Simulation summary

Crystal; Space group; System; Functional; Remark; Result
an extra F atom in amorphous Ti35Si22N43; -; in one cell, at the highest saddle of the easiest endless path, with nearby atoms Ti 1.99, Ti 2.00, Si 2.40 Å away, without zero-point energy; r²SCAN; "not checked against measurements; for H in metallic glasses such barriers are mostly above the measured ones; a learned potential made the glass"; "permeation activation energy (per atom, referenced to gas-phase F2) -2.05 eV; activation energy for diffusion Qd 2.62 eV"
Ir (iridium); No. 225; one bromine atom captured by a single vacancy, exposed to Br2 gas at 1 bar, equilibrium vacancy population, compound formation suppressed; r2SCAN+rVV10 on rescaled r2SCAN geometries; not checked against measurements; "log10 of the equilibrium concentration of dissolved Br in atoms per host atom at 100 °C -67.1; log10 of the equilibrium concentration of dissolved Br in atoms per host atom at 400 °C -38.6; log10 of the equilibrium concentration of dissolved Br in atoms per host atom at 800 °C -25.4"